DFT results

[r2SCAN+rVV10] monoclinic Al2 Ba2 Bi3 (C2/m): modulus of elasticity in shear = 14.2 GPa, Young's modulus = 36.9 GPa, Poisson ratio (ν) = 0.30, density = 6.49 g/cm3, bulk modulus under hydrostatic loading = 30.8 GPa, A^U = 1.1
[r²SCAN] tetragonal Pd1 Ru1 Ta2 (P4/mmm): shortest Ta–Ru bond length = 2.72 Å, shortest Ta–Pd bond length = 2.88 Å
[r2SCAN+rVV10] RbTlCu2Br4 (I222): average QTAIM atomic volume of Rb = 26.3 Å3, average QTAIM atomic volume of Tl = 30.9 Å3, average QTAIM atomic volume of Cu = 18.6 Å3, average QTAIM atomic volume of Br = 36.0 Å3
[r²SCAN] tetragonal Ga1 Sc2 Zr1 (P4/mmm): interband contribution to ε_2 at 3 eV = 11, interband contribution to ε_2 at 5 eV = 6.9
[r²SCAN] rhombohedral Al1 Pt1 Sr1 Zn1 (R3m): Re ε_r at 633 nm wavelength = -10, imaginary relative permittivity (2nk) at 633 nm = 8.5
[r²SCAN] rhombohedral Ca8 La1 Pd6 (R-3): CIELAB lightness = 77, CIELAB a* (+ red, − green) = 1, b* value = 13, CIELAB chroma C* = 13
[r²SCAN] NbCo8 (I4/mmm): shortest Co–Co bond length = 2.40 Å, shortest Nb–Co bond length = 2.59 Å
[r²SCAN] Ba2TbAg5S6 (C2/m): average volume per atom = 23.3 Å³/atom